## TaRuAs [P-6m2]
r2SCAN results
quadrupole coupling size (Ru): 11.2 MHz
highest NQR line (Ru): 3.35 MHz
field gradient Vzz (As): 10.2 ×10²¹ V/m²
field gradient's asymmetry (As): 0.00
quadrupole coupling size (As): 76.8 MHz
highest NQR line (As): 38.4 MHz

## tetragonal MgHf<sub>4</sub>Zn [P4/mmm]
r2SCAN results
quadrupole coupling size (Zn): 2.72 MHz
highest NQR line (Zn): 0.815 MHz

## tetragonal Ti<sub>2</sub>Fe<sub>2</sub>CoRhAl<sub>2</sub> [P-4m2]
r2SCAN results
quadrupole coupling size (Al): 0.777 MHz
highest NQR line (Al): 0.207 MHz

## BaLaNi2As2 [P-3m1]
r2SCAN results
quadrupole coupling size (La): 20.2 MHz
highest NQR line (La): 4.33 MHz
field gradient Vzz (Ni): 3.54 ×10²¹ V/m²
field gradient's asymmetry (Ni): 0.00
quadrupole coupling size (Ni): 13.9 MHz
highest NQR line (Ni): 6.93 MHz

## monoclinic Sr<sub>3</sub>Co<sub>2</sub>NbO<sub>9</sub> [C2]
r2SCAN+U results
quadrupole coupling size (Nb): 12.1 MHz
highest NQR line (Nb): 1.94 MHz

## tetragonal titanium diarsenide [I4/mcm]
r2SCAN results
quadrupole coupling size (As): 99.2 MHz
highest NQR line (As): 50.8 MHz

## CsNiPu2S4 [Cmcm]
r2SCAN results
quadrupole coupling size (Ni): 28.4 MHz
highest NQR line (Ni): 15.6 MHz

## hexagonal PdCrS<sub>2</sub> [P6<sub>3</sub>/mmc]
r2SCAN results
quadrupole coupling size (S): 2.51 MHz
highest NQR line (S): 1.25 MHz

## tetragonal CaMgGa<sub>3</sub> [I-4m2]
r2SCAN results
quadrupole coupling size (Mg): 6.15 MHz
highest NQR line (Mg): 1.84 MHz

## CaMg2Ga6 [P6/mmm]
r2SCAN results
quadrupole coupling size (Mg): 1.36 MHz
highest NQR line (Mg): 0.409 MHz
field gradient Vzz (Ga): 7.82 ×10²¹ V/m²
field gradient's asymmetry (Ga): 0.68
quadrupole coupling size (Ga): 32.3 MHz
highest NQR line (Ga): 17.4 MHz

## tetragonal TiNi<sub>2</sub>In<sub>5</sub> [I4/mmm]
r2SCAN results
quadrupole coupling size (Ni): 1.22 MHz
highest NQR line (Ni): 0.612 MHz

## monoclinic C<sub>15</sub>H<sub>17</sub>Cl<sub>2</sub>NO [Cc]
r2SCAN+rVV10 results
quadrupole coupling size (N): 5.92 MHz
highest NQR line (N): 4.60 MHz

## tetragonal Ba<sub>2</sub>La<sub>2</sub>Bi<sub>2</sub>P [I4/mmm]
r2SCAN+rVV10 results
quadrupole coupling size (La): 145 MHz
highest NQR line (La): 30.8 MHz
field gradient Vzz (Bi): -19.9 ×10²¹ V/m²
field gradient's asymmetry (Bi): 0.00
quadrupole coupling size (Bi): 203 MHz
highest NQR line (Bi): 33.9 MHz

## tetragonal Cs<sub>9</sub>AlO<sub>4</sub> [I4/mcm]
r2SCAN+rVV10 results
quadrupole coupling size (O): 0.571 MHz
highest NQR line (O): 0.155 MHz

## monoclinic K<sub>2</sub>NaCrBr<sub>6</sub> [P2<sub>1</sub>/c]
r2SCAN+U+rVV10 results
quadrupole coupling size (Na): 0.257 MHz
highest NQR line (Na): 0.140 MHz
field gradient Vzz (Cr): 0.34 ×10²¹ V/m²
field gradient's asymmetry (Cr): 0.73
quadrupole coupling size (Cr): 1.22 MHz
highest NQR line (Cr): 0.665 MHz

## tetragonal Zr<sub>4</sub>TaGa<sub>3</sub> [I4/mcm]
r2SCAN results
quadrupole coupling size (Ta): 372 MHz
highest NQR line (Ta): 79.8 MHz

## monoclinic SrLaPd<sub>2</sub> [P2<sub>1</sub>/m]
r2SCAN results
quadrupole coupling size (La): 9.13 MHz
highest NQR line (La): 1.82 MHz

## hexagonal CrV<sub>3</sub>S<sub>6</sub> [P6<sub>3</sub>22]
r2SCAN results
quadrupole coupling size (S): 4.94 MHz
highest NQR line (S): 2.57 MHz

## monoclinic Na<sub>2</sub>MgMnO<sub>4</sub> [P2/m]
r2SCAN+U results
quadrupole coupling size (Mn): 55.2 MHz
highest NQR line (Mn): 16.3 MHz

## K2CoSe2 [Ibam]
r2SCAN+rVV10 results
quadrupole coupling size (Co): 11.8 MHz
highest NQR line (Co): 2.29 MHz
field gradient Vzz (Se): -9.38 ×10²¹ V/m²
field gradient's asymmetry (Se): 0.13

## tetragonal Mn<sub>2</sub>Fe<sub>3</sub>Ge [I4<sub>1</sub>/amd]
r2SCAN results
quadrupole coupling size (Ge): 2.76 MHz
highest NQR line (Ge): 0.459 MHz

## monoclinic Ni(SO<sub>4</sub>)<sub>2</sub> [C2/m]
r2SCAN+U+rVV10 results
quadrupole coupling size (S): 7.57 MHz
highest NQR line (S): 3.80 MHz

## hexagonal La<sub>2</sub>Pd<sub>2</sub>GeSb [P-6m2]
r2SCAN results
quadrupole coupling size (Ge): 17.6 MHz
highest NQR line (Ge): 2.94 MHz
field gradient Vzz (Sb): -10.3 ×10²¹ V/m²
field gradient's asymmetry (Sb): 0.00
quadrupole coupling size (Sb): 135 MHz
highest NQR line (Sb): 40.6 MHz

## tetragonal CaCrSi<sub>4</sub>O<sub>10</sub> [P4/ncc]
r2SCAN+U results
quadrupole coupling size (Cr): 22.6 MHz
highest NQR line (Cr): 11.3 MHz
field gradient Vzz (Si): -3.02 ×10²¹ V/m²
field gradient's asymmetry (Si): 0.31

## CrMnRu2 [Amm2]
r2SCAN results
quadrupole coupling size (Mn): 23.8 MHz
highest NQR line (Mn): 7.15 MHz

## tetragonal ZrIn [P4/mmm]
r2SCAN results
quadrupole coupling size (In): 277 MHz
highest NQR line (In): 46.2 MHz

## orthorhombic potassium vanadium trioxide [Pbcm]
r2SCAN results
quadrupole coupling size (V): 5.24 MHz
highest NQR line (V): 1.02 MHz

## hexagonal Ta<sub>4</sub>C<sub>2</sub>PS [P-6m2]
r2SCAN results
quadrupole coupling size (S): 7.27 MHz
highest NQR line (S): 3.63 MHz

## tetragonal Ba<sub>2</sub>LaCu<sub>3</sub>O<sub>6</sub> [P4/mmm]
r2SCAN+U results
quadrupole coupling size (La): 56.4 MHz
highest NQR line (La): 12.1 MHz

## tetragonal La<sub>2</sub>Pt<sub>2</sub>In [P4/mbm]
r2SCAN results
quadrupole coupling size (In): 82.0 MHz
highest NQR line (In): 13.7 MHz

## orthorhombic Ca<sub>2</sub>Pd<sub>3</sub>Ga<sub>4</sub> [Fmmm]
r2SCAN results
quadrupole coupling size (Ga): 29.7 MHz
highest NQR line (Ga): 15.0 MHz

## trigonal RbGaUBr<sub>6</sub> [P-31c]
r2SCAN+U results
quadrupole coupling size (Ga): 1.72 MHz
highest NQR line (Ga): 0.861 MHz
field gradient Vzz (Br): -8.12 ×10²¹ V/m²
field gradient's asymmetry (Br): 0.99
quadrupole coupling size (Br): 60.6 MHz
highest NQR line (Br): 34.9 MHz